DFT results

H interstitial in amorphous In-Ga-Zn-O (In:Ga:Zn = 3:1:1), Q = -1, H coordination: 1 × Zn at 1.63 Å, 2 × In at 1.87, 2.29 Å, H to nearest O: 2.44 Å by r²SCAN (remark: a learned potential made the glass; this method's wavenumbers just missed their lab check) → highest harmonic wavenumber of H 1777 cm-1, Bader charge of H -0.46 e
O vacancy with one H inside, in amorphous GaZnO (cation ratio Ga:Zn = 1:5), Ga–H–Zn bridge in charge state +1, Ga–H 1.61 Å, H–Zn 1.78 Å, min. H···O separation 2.60 Å by r²SCAN (remark: a learned potential made the glass; this method's wavenumbers just missed their lab check) → highest harmonic wavenumber of H 1766 cm-1, Bader charge of H -0.45 e